Simulation summary

We ran r2SCAN on trigonal In$_8$Au$_5$Rb$_2$ [P-3m1] and found that its crystallographic density D$_x$ is 8.11 g cm⁻³, its energy relative to competing phases is 34 meV atom⁻¹, its cohesion energy is 2.81 eV/atom and its N(E$_F$) is 0.32 per eV per atom.
When Y2Au6Si3 [P-62m] is calculated with a learned potential, harmonic, on a structure that the potential relaxed and DFT didn't, the frequency of the softest zone-centre optic mode with a machine-learning interatomic potential (negative when imaginary) is 52 cm⁻¹, the highest Γ-point phonon frequency without LO-TO splitting (machine-learning potential) is 376 cm⁻¹, the lowest phonon frequency at cell-doubling wavevectors from a machine-learning potential (negative if imaginary) is 33 cm⁻¹, the wavenumber of the largest imaginary mode from a machine-learned force field (written as negative, 0 if absent) is 0 cm⁻¹, the upper limit of the phonon spectrum predicted by an ML potential is 378 cm⁻¹ and the ⟨ω$_{ph}$⟩ (ML potential) is 156 cm⁻¹.
When Li3NiIr5Zn [Cm] is calculated with PBEsol, the crystallographic density D$_x$ is 14.12 g cm⁻³, the energy relative to competing phases is 48 meV atom⁻¹ and the N(E$_F$) is 0.82 per eV per atom.
We ran r2SCAN on trigonal Ca$_2$Ba [P-3m1] and found that its current spin polarisation (positive for majority spin) is 24 %, its lowest intraband plasma frequency over all polarization directions is 2.37 eV, its largest principal plasma frequency is 2.41 eV, its ρλ figure of merit is 30.9 10⁻¹⁶ Ω m², its ρ$_{0λ}$ along the optimal transport axis is 30.4 10⁻¹⁶ Ω m² and its ρ × λ (worst-case axis) is 31.8 10⁻¹⁶ Ω m².
We ran DD-r2SCANH with spin-orbit coupling on Rb2TeSeS [Cc, No. 9] and found that its offset of the lowest direct gap above the band gap computed with DD-r²SCANH is 0.07 eV.
When tetragonal Mo$_2$Mg$_2$PbSr$_3$O$_{12}$ [P4$_2$/n] is calculated with PBEsol, the ΔE$_f$ is -2.52 eV/atom.
When a (110)-oriented surface of cubic PaInO$_3$ [Pm-3m] is calculated with r2SCAN (remark: perhaps lowered by a distortion), the surface energy σ is 0.66 J/m^2.
When hexagonal BN [P6$_3$/mmc] is calculated with an optimally tuned hybrid (PBE-based), the theoretical band gap indirectness (E$_{dir}$ − E$_g$) from the optimally tuned hybrid is 0.49 eV, the optimally tuned α$_{SR}$ is 31.5 % and the quadratic spread of the Wannier function used to tune the functional is 1.31 Å².